Q: What does HSE06 give for MgTa2O6 [P42/mnm, No. 136] (uniaxial strain ∥ [110]: +3%, transverse dimensions constant)?
A: The electron effective mass is 1.72 m0.

Task: estimate the r2SCAN result for B2PAs [I-42d, No. 122] (uniaxial strain ∥ [001]: +1.6%, transverse dimensions constant).
Answer: calculated energy gap 1.3 eV

Q: What does rev-vdW-DF2 give for Ti3Se4Te2 [C2/m] (on the lattice of Hf3Se4Te2)?
A: The density of states N(E) averaged over approximately EF ± 0.2 eV is 0.492 states/eV per atom.

Q: What does r2SCAN give for MgSc2Se4 [I-4, No. 82]?
A: The electron effective mass is 1.30 m0.

Task: estimate the r2SCAN result for Co3Ag3Cu [Cm, No. 8].
Answer: ρ_calc 9.566 g cm⁻³, mean NN distance 2.532 Å, a-axis lattice constant 9.856 Å, cell length b 2.730 Å, c-axis lattice parameter 7.287 Å and interaxial angle β in the conventional cell 93.28 °

Task: estimate the PBEsol result for Hg3ZnS2Se2 [P3m1].
Answer: cell volume per atom 26 A^3/atom

Q: What does PBEsol+D3 give for ordered Li2Sn0.5Si0.5S3 [P1, No. 1] (uniaxially strained by +4.5% along [100])?
A: The calculated minimum direct band gap is 2.223 eV.

Task: estimate the PBEsol+DMFT result for Ir3Co4 [Imm2, No. 44] (remark: not the ground state).
Answer: maximum long-time d-shell magnetic moment in the paramagnetic phase 0.818 μ_B, largest equal-time local magnetic moment of any d shell 1.640 μ_B and quasiparticle mass enhancement factor m*/mb 1.919

Task: estimate the PET-OMat-S (machine-learned potential) result for La5P4Sb [C2/m] (-1% biaxial strain in the (001) plane).
Answer: E_strain 2.338 meV/atom and average in-plane stress (σxx + σyy)/2 (tensile > 0) -1.284 GPa

Q: What does HSE06@PBE give for a 2D form of GeSb2Te4 (uniaxial ε = -1% along the shortest lattice translation)?
A: The calculated minimum direct band gap is 0.775 eV.

Q: What does r2SCAN give for ordered Ti4Mo0.5W0.5Ni3 [I4/mmm, No. 139]?
A: The density of states N(E) averaged over approximately EF ± 0.4 eV is 1.147 states/eV per atom.

Task: estimate the AM05 result for ordered LaTa0.5Nb0.5O4 [P2, No. 3].
Answer: calculated energy gap 3.5 eV